{"compound": "Ba1 Ca4 Mg5", "space_group": "P4/mmm", "method": "r²SCAN", "PDOS(EF) of barium 5d orbitals per eV per atom of Ba": 1.16, "PDOS(EF) of calcium 3d orbitals per eV per atom of Ca": 0.81}